First-principles data

Q: What does rev-vdW-DF2 give for the band of the umbrella of CH3 bonded to Si (one mode per cell) at the reacting site after the step SiH3CH3(g) → SiH2CH3* + H* (at neighbouring atoms of two dimers in one row (bare Ge and bare Ge)) on clean Si(001)-2×1 (2.4 nm² cell) (remark: not checked against measurements; the product may have lower forms)?
A: The infrared intensity (per cell, field normal to the surface) is 1.8 km/mol.

Task: estimate the rev-vdW-DF2 result for the band of the Si-O stretch of OH bonded to Si (mixed with the motion of the slab's own bonds; symmetric Si-O stretch of OH bonded to Si; 4 modes per cell) at the reacting site before the step O-H* + HfCl4 → O-HfCl3* + HCl on amorphous SiO2 with a surface OH density of 4.1 nm⁻² (lateral cell size 1.5 nm²) (remark: not checked against measurements; one small patch, and a learned potential made the glass).
Answer: infrared intensity (per cell, field normal to the surface) 250 km/mol